First-principles data

* symmetrical tilt grain boundary (20-21)[1-210] in hcp hafnium: DFT-r2SCAN (remark: not checked against measurements) W_sep (to plain, relaxed crystal faces) 3.41 J/m^2, bulk work of separation W_sep for the same planes as the GB 4.04 J/m^2
* freestanding (001)-oriented HfO2 thin film 6 cation layers thick, cut from the ferroelectric orthorhombic Pca2_1 phase, polar axis c, 1×2 cell, with 2 × (OH⁻ added on the positive face and H⁺ added on the negative face), doped with 1 Zr for Hf per 52 Å² cell, dopants in the outermost cation layer at the polarization's negative face: r2SCAN+rVV10 (remark: this method missed its lab check) segregation energy from the film's middle (negative if favorable) -0.144 eV per Zr
* anatase TiO2 with 2 Gd for Ti and 1 O vacancy in 12 formula units, lowest arrangement found, stress-free, space group P1, the ideal anatase cell's axes a ≤ b: DFT-PBEsol (remark: not checked against measurements; the anatase cell is partly reconstructed) lattice parameter a 3.607 angstrom, b lattice parameter 3.627 angstrom, lattice constant c 10.736 angstrom, formula-unit volume 34.14 Å^3, largest cell-angle deviation Δθ_max from 90° 12.8 deg
* bare W(110) surface, C atom (bonded to H, N and C, and to W of the surface; one of 2 alike) of intact adsorbed pyrrole, coverage 0.88 per nm²: RPBE ΔSCF on r2SCAN+rVV10 geometries (remark: not checked against measurements) core-level C 1s binding-energy shift (relative to C bonded to H, N and C in gaseous pyrrole, after adding the adsorbate-free surface's work function) -1.17 eV
* 4H-SiC (P63mc), Mg on C's site, 4H polytype, quasi-cubic (k) C site, charge +4, Mg relaxed off the site, like an interstitial beside a vacancy, no free-carrier scattering, averaged over directions: PBEsol (partly with r2SCAN force constants) + T-matrix and Boltzmann transport (remark: the same calculation in r2SCAN missed its lab check on dopants that give free carriers; the defect's scattering is probably a little low; rough, as it's largely extrapolated to long waves; from a small supercell, whose images affect the defect strongly; rough, as an atom is too loosely held to be harmonic) lattice thermal conductivity at 300 K for a defect concentration of 1 × 10²¹ cm⁻³ 42.5 W m⁻¹ K⁻¹
* extra In atom in amorphous sp²-bonded BN, charge +1, Fermi level at mid-gap, mean over cells' lowest sites: r2SCAN+rVV10 on r2SCAN geometries (remark: not checked against measurements; the glass is a bond-switching model; the glass settled further in some cells) E_sol vs. bulk In 0.24 eV, E_sol vs. isolated In atom -2.40 eV
* Si(100)-(2×1), with one OH and one H on each dimer, and every OH on the same side of the row, Cl atom (bonded to B; one of 3 alike) of intact adsorbed BCl3, coverage 0.85 per nm²: r2SCAN ΔSCF on r2SCAN+rVV10 geometries (remark: its lab check passed, but had no case like this; at best metastable, as a reacted form is lower) EB(Cl 2p3/2) (adsorbate-free surface E_vac = 0, calibrated to one experimental line) 203.53 eV
* the reaction dmap* + NH3* → Hdmap* + NH2* on Cu(111), Hdmap: 1-dimethylamino-2-propanol, dmap: 1-dimethylamino-2-propoxide: r2SCAN+rVV10//rev-vdW-DF2 (remark: not checked against measurements) energy change of the surface reaction, each species adsorbed on its own 1.00 eV